DFT results

When the initial uptake of bis(ethylcyclopentadienyl)ruthenium after the inhibitor bis(dimethylamino)dimethylsilane (100 Pa; a full layer wherever it stays) on W(110) (bare) versus SiOCH, represented by methylated amorphous SiO2 with 2.8 Si–CH3 and 1.4 OH per nm² (precursor pressure of 10 Pa) is calculated with transition-state theory on optB88-vdW//r²SCAN+rVV10 (no better than guessing on published processes) (remark: r2SCAN+rVV10 missed its lab check on sticking probabilities; first steps on ideal surfaces, not a film's selectivity; one patch of a glass that a learned potential made; the slab may have a lower form; this approach missed its lab check on selectivity; uptake on SiOCH may be too high; uptake on W(110) may be too high), the log10[uptake rate on W(110) / uptake rate on SiOCH] at 150 °C is 12.4, the log10[uptake rate on W(110) / uptake rate on SiOCH] at 250 °C is 8.9 and the log10[uptake rate on W(110) / uptake rate on SiOCH] at 350 °C is 6.6.